Simulation summary

Al(CH3)Cp adsorbed on Al-terminated γ-TiAl(110) by optB88-vdW//rev-vdW-DF2 (remark: the same calculation in rev-vdW-DF2 missed its lab check) => formation energy with Al(s), CH4(g) and H2(g) as reference states 5.14 eV
gaseous TiH3, name: titanium trihydride by PBE0-D3(BJ)//ωB97X-D3(BJ) (remark: not checked against measurements) => first vertical ionization energy 8.76 eV, adiabatic ionization potential with rearrangement of the cation 7.04 eV, vertical EA 0.88 eV, AEA 1.19 eV, vertical electron detachment energy of the anion 1.44 eV
zinc oxide (space group P6_3mc, no. 186), wurtzite phase, under pure shear stress on the (11-22) plane in the [11-2-3] direction by DFT (r2SCAN) (remark: this method missed its lab check) => ideal shear strength (first maximum of the true stress) 5.69 GPa, ideal-strength-to-shear-modulus ratio 0.118
gas-phase dissociative electron attachment e⁻ + ZnH(NEtMe) → ZnH + NEtMe⁻ by PBE0-D3(BJ)//ωB97X-D3(BJ) (remark: not checked against measurements) => thermochemical threshold at 0 K 2.34 eV
otherwise clean Si(001)-2×1 with one P atom substituted at the nearest equivalent top-layer site that is not bonded to the site, reaction PH2* → PH* + H* (decomposition of an adsorbed fragment; the group's H moves to a surface Si atom that is two bonds from its site, and its P atom bonds to a surface Si atom that is bonded to its site) at the two atoms of one dimer (Si-PH2 and Si-H), lateral cell area of 2.36 nm² by rev-vdW-DF2//r²SCAN+rVV10 (remark: not checked against measurements; a bare dimer is flat rather than buckled in some state) => reaction energy for forming the product at the most favourable site found -0.53 eV
gas-phase ligand exchange MoCp(CO)2(NO) + AlH3 → MoH(CO)2(NO) + AlH2Cp by ωB97M-V//ωB97X-D3(BJ) (remark: not checked against measurements) => heat of reaction ΔH at 298 K 225.3 kJ/mol, Gibbs free energy change for the reaction at 100 °C and 1 bar 207.0 kJ/mol, Gibbs free energy change for the reaction at 200 °C and 1 bar 201.4 kJ/mol, Gibbs free energy change for the reaction at 300 °C and 1 bar 195.7 kJ/mol, Gibbs free energy change for the reaction at 400 °C and 1 bar 189.9 kJ/mol
dititanium nitride (space group P4_2/mnm, no. 136), germanium impurity atoms dissolved, rich limits from the elemental reference phases or the onset of spontaneous vacancy formation, neglecting secondary compound phases by PBEsol on r²SCAN geometries (remark: not checked against measurements; a lower, disordered structure isn't counted; this route is in doubt) => equilibrium Ea for interstitial diffusion from the ground-state site, Ti-rich 1.84 eV, equilibrium Ea for interstitial diffusion from the ground-state site, N-rich 2.25 eV
Si(001) 2×1 surface without co-adsorbates, reaction SiCl2* → SiCl* + Cl* (decomposition of an adsorbed fragment; the group's Cl moves to a surface Si atom that is two bonds from its site) bridging the two atoms of one dimer (Si and Si), lateral cell area of 2.36 nm² by RPBE//r²SCAN+rVV10 (remark: r2SCAN+rVV10 missed its lab check on barriers; a state with two lone dangling bonds may have a lower, spin-polarized form) => activation energy barrier (Ea) 0.62 eV, ΔE‡_rev 0.54 eV
cobalt (space group Fm-3m, no. 225), neutral V_Co defect, ferromagnetically ordered by r²SCAN on rescaled RPBE geometries (remark: not checked against measurements; this functional tends to overestimate metals' moments) => E_f 1.73 eV; vs measured: Co (fcc, Fm-3m): vacancy formation energy 1.25 eV (polycrystal, 833 to 1333 K, inferred from quenched-in internal friction, attribution to single vacancies uncertain, quenching)
anatase TiO2:Sc,F (1 Sc replacing Ti, 1 F replacing O, 16-formula-unit cell), most favorable arrangement found, no external stress by DFT (LDA) (remark: the same calculation in r2SCAN+rVV10 missed its lab check; these methods wrongly put other TiO2 phases below rutile) => total energy with respect to the rutile phase -20.3 meV per formula unit
HF-induced Si–C bond scission in Si(CH3)3–CH3 (low-k OSG cluster model) in water, direct mechanism with no adduct intermediate, 3 additional explicit waters, etchant concentration 1 mol/L by DLPNO-CCSD(T)/CBS//B3LYP-D4 plus ωB97M-V/SMD solvation (remark: this method missed its lab check) => relative Gibbs energy of the pre-reactive complex (25 °C, separated reactants as zero) 29.6 kJ/mol, free energy of activation for step 1 (hydrogen transfer) relative to the separate reactants at 25 °C 173.4 kJ/mol, Gibbs free energy of the intermediate (bond intact) relative to the separated reactants at 25 °C 157.8 kJ/mol, Gibbs energy of the second transition state relative to the separated reactants (Si-F forms and Si-C breaks, 25 °C) 164.8 kJ/mol, relative free energy of the product complex (PC) at 25 °C, with the sum of the isolated reactants set to zero -92.8 kJ/mol
Y-substituted rutile TiO2 (8-f.u. supercell, 2 Y_Ti, 1 oxygen vacancy), (110) layer lattice-matched by strain to RuO2, lowest in energy of the arrangements tried, Cm space group, parent rutile cell axes with a ≤ b by DFT (LDA) (remark: not checked against measurements; the rutile cell is partly reconstructed; for one orientation of the dopants; undoped rutile TiO2 comes out much too soft; includes local shifts around the defects) => polar displacement parallel to a averaged over titanium sites 0.092 angstrom, mean polar displacement Δ_Ti along b 0.023 angstrom, c component of the average Ti polar displacement 0.000 angstrom
loss of one H atom from adsorbed NH2NH to the Ru(0001) surface, leaving NHNH* and H*, at a fluorine precoverage of 9.8 atoms per nm², lateral cell area: 1.02 nm² by rev-vdW-DF2 (remark: not checked against measurements) => ΔEr (each adsorbed species calculated separately) 0.96 eV
polar o-Hf0.5Zr0.5O2 co-doped on the cation sublattice with Al (3.12%) and Ta (3.12%), zero stress, one Hf15Zr15AlTaO64 SQS supercell, coherent switching, oxygen moving across the cation planes, Pbcm pathway by DFT (r2SCAN) (remark: not checked against measurements) => activation barrier for ferroelectric switching 159.7 meV per formula unit, E_reversed − E_initial (dopants fixed in place) -1.3 meV per formula unit, Ps along c (ΔP/2) 72.1 μC/cm²
subsurface interstitial H under the Cu(111) surface, the most weakly bound atom of an adsorbed layer of 15.8 H atoms/nm² (8 per cell), with the others left on the surface, most stable site up to 2.15 Å deep by rev-vdW-DF2 (remark: metastable, as a structure with another adatom moved lies lower) => signed vertical distance of H above the clean slab's top atoms -0.87 angstrom, distance between H and the closest Cu atom 1.77 angstrom, r(H···H) to the closest other H in the layer 3.05 angstrom, q_Bader(H) -0.23 e
wurtzite aluminum nitride (space group P6_3mc, no. 186), C_i defect, charge +3, spin 1/2, about C3v symmetry, nucleus: Al with 4 N at 1.81 to 1.94 Å and 1 C at 2.24 Å, 2.24 Å from the atom with the most spin, mean of 3 alike by r²SCAN on HSE06 geometries (remark: this charge is never the stable one; a lower, rearranged state exists) => Voronoi atomic spin population ρ 0.006 electrons
bare anatase TiO2(101), ligand transfer O* + SF4 → O-SF3* + F*, which hands F to a top Ti atom (originally bonded to 5 O), 1.55 nm² cell by rev-vdW-DF2//r²SCAN+rVV10 (remark: not checked against measurements; a ligand has nearly transferred in the adsorbed state) => binding energy of the reactant on the surface before reaction (negative if bound) -0.90 eV
aqueous cleavage of the Si-O bond of SiF3-OSi(CH3)3 (a cluster model of a silylated oxide or low-k film) by acid hydrolysis with H3O⁺, associative pathway, 3 additional explicit waters, etchant concentration 1 mol/L by ωB97M-V/SMD//B3LYP-D4 (remark: this method missed its lab check; the change with temperature is unreliable) => ΔG‡(80 °C, largest rise from reactants or any earlier minimum) 88.5 kJ/mol, log10 of the pseudo-first-order Eyring rate constant per bond in s⁻¹ at 80 °C and 1 mol/L etchant -0.2, ΔG‡(160 °C, largest rise from reactants or any earlier minimum) 107.1 kJ/mol, log10 of the pseudo-first-order Eyring rate constant per bond in s⁻¹ at 160 °C and 1 mol/L etchant 0.0
layered hexagonal polymorph of Al0.67Sc0.33N (kept unbuckled) containing 8.33% magnesium in its cation sublattice and 8.33% oxygen in its anion sublattice, fully relaxed, single Al28Sc16Mg4N44O4 SQS by DFT (PBEsol) (remark: not checked against measurements) => unit-cell parameter a 3.447 angstrom, lattice parameter c 4.296 angstrom
gas-phase dissociation Hf(NH2)3(NMe2)⁺ → Hf(NH2)2(NMe2) + NH2⁺ by ωB97M-V//ωB97X-D3(BJ) (remark: not checked against measurements) => dissociation energy (T = 0 K) 8.52 eV
gas-phase reaction MoOCl4 + SiF(OSiH3)3 → Mo(OSi(OSiH3)3)Cl4F, second reactant: a molecular model of a fluoride; surface modeled: silica by transition-state theory with Eckart tunneling on PBE0-D3(BJ)//ωB97X-D3(BJ) (remark: not checked against measurements) => log10 of the high-pressure-limit rate constant (cm³ molecule⁻¹ s⁻¹) at 100 °C -33.9, log10 of the high-pressure-limit rate constant (cm³ molecule⁻¹ s⁻¹) at 200 °C -30.3, log10 of the high-pressure-limit rate constant (cm³ molecule⁻¹ s⁻¹) at 300 °C -27.8, log10 of the high-pressure-limit rate constant (cm³ molecule⁻¹ s⁻¹) at 400 °C -26.1
bare Mo(110), ordered monolayer of the thiol C6H6S (R-SH → RS* + ½ H2, R = phenyl), 4.09 molecules per nm², 2 per cell by optB88-vdW on rev-vdW-DF2 geometries (remark: not checked against measurements; noisy by about 0.05 eV) => work function of the bare surface 4.85 eV
amorphous In-Ga-Zn oxide (In:Ga:Zn = 2:2:1), O atom (bonded to 2 Ga and 1 Zn; 1.95 Å from the defect) at interstitial H (charge +1; as a hydroxyl; nearest metals Zn at 2.4 Å, In at 2.4 Å, Zn at 2.6 Å, Ga at 2.7 Å and Zn at 2.9 Å) by DFT (r2SCAN) (remark: not checked against measurements; a learned potential made the glass; without the cell's charged background, about 0.2 eV higher per unit of positive charge; with the core hole its sign may differ) => initial-state O 1s binding energy relative to the average for oxygen in the defect-free film 0.28 eV, initial-state contribution to the O 1s binding energy shift, referenced to the same atom with no defect present 0.16 eV
gaseous Mo(NtBu)⁻, quartet, anion of: (tert-butylimido)molybdenum by B2GP-PLYP-D3(BJ)//ωB97X-D3(BJ) (remark: spin-contaminated) => sextet–quartet electronic energy gap, E(sextet) − E(quartet) 0.27 eV